Computed values

DFT (PBEsol) predicts that the band of the O-H stretch of weakly hydrogen-bonded OH bonded to Si (the lower in wavenumber of 2 such; one mode per cell) at the reacting site before the step O-H* + Hf(MeCp)2Me(OMe) → O-Hf(MeCp)2Me* + MeOH on α-cristobalite SiO2(101) with 4.9 single silanols per nm² (1.6 nm² cell) (remark: such values missed their lab check in r2SCAN+rVV10) has an ω_harm of 3493 cm-1.